Computed values

Q: What does r²SCAN give for cubic BN (F-43m) containing 1.3×10²¹ cm⁻³ substitutional Se on N sites (1.56% site fraction) (host at its undoped r2SCAN lattice constants, with an ordered array of neutral impurities) (remark: not checked against measurements)?
A: The change from spin-orbit coupling in the Fermi level's depth in the band (undoped host with as many electrons in rigid bands) is 0.000 eV.

Q: What does r²SCAN give for cubic SrTiO3 (Pm-3m) containing 1.0×10²¹ cm⁻³ substitutional Ce on Sr sites (6.25% site fraction) (host at its undoped r2SCAN lattice constants, with an ordered array of neutral impurities) (remark: not checked against measurements; forms that distort the whole host were lower)?
A: The change from spin-orbit coupling in the Fermi level's depth in the band (undoped host with as many electrons in rigid bands) is 0.010 eV.

Task: estimate the r²SCAN result for AlSb:Mg (F-43m, [Mg] = 1.1×10²¹ cm⁻³, 6.25% of the Al sublattice) (periodic neutral dopants, pristine r2SCAN+rVV10 cell) (remark: not checked against measurements).
Answer: change from spin-orbit coupling in the Fermi level's depth in the band (undoped host with as many holes in rigid bands) 0.159 eV

Task: estimate the r²SCAN result for α-Ga2O3 (R-3c) doped with Ti on 1.56% of the Ga sites (6.5×10²⁰ cm⁻³) (periodic array of neutral dopants, at the undoped r2SCAN lattice, site symmetry 1) (remark: not checked against measurements; another form is close in energy, and other methods may prefer it; dopant states pin the Fermi level, so the carrier count is an estimate).
Answer: change from spin-orbit coupling in the Fermi level's depth in the band (undoped host with as many electrons in rigid bands) 0.000 eV

Task: estimate the r²SCAN result for CdTe (F-43m) with P on 1.56% of the Te sites (2.3×10²⁰ cm⁻³) (periodic array of neutral dopants, at the undoped r2SCAN+rVV10 lattice) (remark: not checked against measurements).
Answer: change from spin-orbit coupling in the Fermi level's depth in the band (undoped host with as many holes in rigid bands) 0.075 eV

Task: estimate the r²SCAN result for InSb (space group F-43m) doped with 4.5×10²⁰ cm⁻³ Zn occupying 3.12% of the In sublattice (periodic neutral dopants, pristine r2SCAN+rVV10 cell) (remark: not checked against measurements).
Answer: change from spin-orbit coupling in the Fermi level's depth in the band (undoped host with as many holes in rigid bands) 0.161 eV

Q: What does r²SCAN give for ZnTe:Cu (F-43m, [Cu] = 1.1×10²¹ cm⁻³, 6.25% of the Zn sublattice) (periodic neutral dopants, pristine r2SCAN+rVV10 cell) (remark: not checked against measurements)?
A: The change from spin-orbit coupling in the Fermi level's depth in the band (undoped host with as many holes in rigid bands) is 0.173 eV.

Task: estimate the r²SCAN result for BAs (F-43m) with Be on 6.25% of the B sites (2.3×10²¹ cm⁻³) (periodic array of neutral dopants, at the undoped r2SCAN lattice) (remark: not checked against measurements).
Answer: change from spin-orbit coupling in the Fermi level's depth in the band (undoped host with as many holes in rigid bands) 0.065 eV

Q: What does r²SCAN give for α-Ga2O3 (R-3c) with Ce on 1.56% of the Ga sites (6.5×10²⁰ cm⁻³) (periodic array of neutral dopants, at the undoped r2SCAN lattice) (remark: not checked against measurements; dopant states pin the Fermi level, so the carrier count is an estimate)?
A: The change from spin-orbit coupling in the Fermi level's depth in the band (undoped host with as many electrons in rigid bands) is 0.000 eV.